Computed values

1. Ni₃PtSc₄ [R3̄m, rhombohedral]: r²SCAN density of states within about 0.2 eV of the Fermi energy 0.638 states/eV per atom
2. A15 PtTi₃, substitutional Y impurity at the Pt site (YPt), 12.5% Y: r²SCAN density of states within about 0.4 eV of the Fermi energy 1.115 states/eV per atom
3. C14 Laves phase BaNa₂, substitutional W impurity at the Na site (WNa) (site 1 of 2), 1 in 24: r²SCAN energy of substitution 6.03 eV
4. MgOsO4, (010) film, about 13 Å thick ({110} on the underlying tetragonal axes): GGA-PBEsol lattice parameter a 3.127 Å, lattice parameter b 6.399 Å, mean nearest-neighbour (NN) spacing 1.904 Å, separation of the outermost nuclei along the surface normal 12.31 Å
5. AlPdV₆ [Pm3̄, cubic], neutral missing vanadium atom (Va_V), 32-atom cell, from the pure elements: GGA-PBEsol formation enthalpy 2.43 eV
6. CoAg3Cu2 [C2/m], (100) surface, 4.1 Å film: HSE12 (remark: doubtful: it includes the strain energy of another functional's geometry) surface formation energy 1.07 J/m2
7. Ga₆Ag₅Mg(010) surface [C2/m, monoclinic], 8.8 Å film: PET-OMAD-S (machine-learned potential) surface formation energy 0.81 J/m2
8. Ga₂In₅Te₅Se₂ [Cm, monoclinic]: r²SCAN lattice parameter a 7.393 Å, lattice parameter b 4.274 Å, c-axis lattice parameter 24.47 Å
9. Ti6Ru5Ir [Immm], (001) surface, 12.9 Å film: optB88-vdW workfunction 4.17 eV
10. Pt₂LaMg₂ [P4/mmm, tetragonal], neutral Pt on the La site (PtLa), 30-atom cell, from the pure elements: GGA-PBEsol formation enthalpy 2.79 eV
11. MoSi2 [Pnma], Re substituting for Mo, 12.5% Re: r²SCAN lattice parameter a 6.066 Å, lattice parameter b 3.322 Å, c-axis lattice parameter 8.345 Å, mean dopant–neighbour distance over the 9 closest atoms 2.585 Å, per-atom volume change ΔV/V_0 -0.444 %
12. Cu2AgInP2O8 [C2/m]: GGA-PBEsol (remark: doubtful) hole effective mass (harmonic mean over directions) 5.163 mₑ
13. GaNiTi [P6̄2m, hexagonal]: r²SCAN formation energy per atom -0.59 eV/atom
14. PtSi3As2 [P1], Au substituting for Pt (site 2 of 2), 1 in 6: HSE (remark: doubtful: it includes the strain energy of another functional's geometry) energy of substitution 2.79 eV
15. TiAl3Ir4Co16 [P-43m]: GGA-PBEsol atomic volume 11.7 Å³/atom
16. ZnAg₄Ca₅(101) surface [P4/mmm, tetragonal], 14.3 Å film: r²SCAN density of states within about 0.2 eV of the Fermi energy 0.656 states/eV per atom
17. CuYSTe [R3̄m, rhombohedral]: HSE lattice parameter a 4.405 Å, c-axis lattice parameter 33.84 Å
18. CdK₄Br₆ [R3̄c, rhombohedral], neutral missing Cd atom (VCd), 44-atom cell: LDA net spin magnetisation per cell 2 Bohr magnetons, maximum site-projected spin moment 0.202 Bohr magnetons
19. Zn₃Cd₃S₄Te₂ [P3m1, trigonal], neutral missing S atom (VS) (site 2 of 4), 36-atom cell, from the pure elements: GGA-PBEsol formation enthalpy 3.02 eV
20. CrW(001) surface [Imma, orthorhombic], 17.0 Å film: HSE computed VBM–CBM gap 0.00 eV
21. Al₄VO₇ [Cmcm, orthorhombic], neutral missing O atom (Va_O) (site 3 of 3), 24-atom cell: GGA-PBEsol net spin magnetisation per cell 6 Bohr magnetons, maximum site-projected spin moment 2.254 Bohr magnetons
22. Os₂GdSi₂ [I4/mmm, tetragonal]: GGA-PBEsol net magnetic moment μ 1.41 μB/atom
23. In₇P₂As₃Sb₂ [Cm, monoclinic], substitutional Si impurity at the In site (SiIn) (site 1 of 7), 1 in 21: r²SCAN lattice parameter a 7.572 Å, lattice parameter b 4.374 Å, c-axis lattice parameter 24.91 Å, mean dopant–neighbour distance over the 4 closest atoms 2.538 Å, per-atom volume change ΔV/V_0 -0.799 %
24. V4AgTe8 [F-43m]: LDA computed VBM–CBM gap 0.00 eV